[r2SCAN meta-GGA] LuHfRh2 (space group Fm-3m): V/N = 17.9 A^3/atom
[PBEsol, from the optical spectrum] KGeTe (space group Cmcm), wavelength: 633, thickness: 10: plasma frequency ω_p of the free electrons = 3.09 eV
[r2SCAN+rVV10] BaAlPbH (space group P3m1): theoretical density = 6.24 g/cm³, energy above the convex hull of competing phases = -41 meV atom⁻¹, cohesive energy (E_coh) = 3.41 eV atom⁻¹
[GGA-PBEsol] ScPd₃Au (space group Cmmm): theoretical density = 11.92 g/cm³, density of states at the Fermi level = 0.31 per eV per atom
[r2SCAN meta-GGA] Na₂LiAlF₆ (space group P2₁/c): net magnetization = 0.00 μ_B/atom
[r2SCAN meta-GGA] CaSiF6 (space group R3): net magnetization = 0.00 μ_B/atom
[HSE06 hybrid DFT] Bi(CO3)F (space group Amm2): calculated E_g (direct) = 5.93 eV, calculated band gap with SOC = 4.70 eV, theoretical density = 5.69 g/cm³, energy above the convex hull of competing phases = 8 meV atom⁻¹
[r2SCAN meta-GGA] MoRe₂Tc₃ (space group P6̄2m): theoretical density = 14.42 g/cm³, cohesive energy (E_coh) = 6.49 eV atom⁻¹, density of states at the Fermi level = 1.059 per eV per atom